Simulation summary

With r²SCAN+rVV10, we obtain for a free-standing (011) film of 8 cation layers cut from polar orthorhombic (Pca21) HfO2 (polar axis c, at -1.5% biaxial strain, with 1 × (OH⁻ added on the positive face and H⁺ added on the negative face) per 36 Å² cell) (remark: not checked against measurements) an effective coordination number (ECoN) of cation layer 1 from the positive polar face of 5.6, an effective coordination number (ECoN) of cation layer 2 from the positive polar face of 6.5, an effective coordination number (ECoN) of cation layer 3 from the positive polar face of 6.8, an effective coordination number (ECoN) of cation layer 4 from the positive polar face of 6.8, an effective coordination number (ECoN) of cation layer 5 from the positive polar face of 6.8 and an effective coordination number (ECoN) of cation layer 6 from the positive polar face of 6.8.
With r²SCAN+rVV10, we obtain for a free-standing (-111) film of 8 cation layers cut from monoclinic (P21/c) Hf0.5Zr0.5O2 (Hf and Zr in alternate planes, in-plane lattice relaxed, with areas as cut, bare) (remark: not checked against measurements) a cation layer 1 effective coordination number (layers numbered from the higher-vacuum-level side) of 5.8, a cation layer 2 effective coordination number (layers numbered from the higher-vacuum-level side) of 6.8, a cation layer 3 effective coordination number (layers numbered from the higher-vacuum-level side) of 6.8, a cation layer 4 effective coordination number (layers numbered from the higher-vacuum-level side) of 6.8, a cation layer 5 effective coordination number (layers numbered from the higher-vacuum-level side) of 6.8 and a cation layer 6 effective coordination number (layers numbered from the higher-vacuum-level side) of 6.8.
With r²SCAN+rVV10, we obtain for a slab model of the tetragonal ZrO2 (100) surface (P42/nmc, free-standing, 8 cation layers) (Miller indices referred to a 3.6 × 3.6 × 5.2 Å cell, under -3% biaxial strain, clean surfaces) (remark: not checked against measurements; the film left that phase as it relaxed, and what it became depends on the search) an ECoN in cation layer 1 from the surface (mean of both sides) of 5.5, an ECoN in cation layer 2 from the surface (mean of both sides) of 6.5, an ECoN in cation layer 3 from the surface (mean of both sides) of 6.6 and an ECoN in cation layer 4 from the surface (mean of both sides) of 6.6.
With r²SCAN+rVV10, we obtain for a free-standing (10-10) film of 6 cation layers cut from wurtzite (P63mc) ZnO (2×1 cell, with 2 H2O taken up on each face per 34 Å² cell) (remark: not checked against measurements) an ECoN in cation layer 1 from the surface (mean of both sides) of 4.0, an ECoN in cation layer 2 from the surface (mean of both sides) of 4.0 and an ECoN in cation layer 3 from the surface (mean of both sides) of 4.0.
With r²SCAN+rVV10, we obtain for an isolated AlN(10-10) slab of 4 cation planes built from the P6_3mc wurtzite phase (unpassivated) (remark: not checked against measurements) an ECoN in cation layer 1 from the surface (mean of both sides) of 3.4 and an ECoN in cation layer 2 from the surface (mean of both sides) of 4.0.
Calculations on a free-standing (10-11) film of 2 cation layers cut from hexagonal (P-3m1) La2O3 (indexed on a 3.9 × 3.9 × 6.1 Å cell, bare) with r²SCAN+rVV10 (remark: not checked against measurements; the film left that phase as it relaxed, and what it became depends on the search) yield an ECoN in cation layer 1 from the surface (mean of both sides) of 5.0.
Calculations on a substrate-free TiO2 film (tetragonal rutile, P42/mnm) with (001) orientation and 10 layers of cations (2×2 supercell, 12 H2O adsorbed on each surface per 84 Å² cell) with r²SCAN+rVV10 (remark: not checked against measurements; some molecules are loosely bound and turn easily; sensitive to the arrangement of H) yield a cation layer 1 effective coordination number (layers numbered from the higher-vacuum-level side) of 5.5, a cation layer 2 effective coordination number (layers numbered from the higher-vacuum-level side) of 5.8, a cation layer 3 effective coordination number (layers numbered from the higher-vacuum-level side) of 5.9, a cation layer 4 effective coordination number (layers numbered from the higher-vacuum-level side) of 6.0, a cation layer 5 effective coordination number (layers numbered from the higher-vacuum-level side) of 6.0 and a cation layer 6 effective coordination number (layers numbered from the higher-vacuum-level side) of 6.0.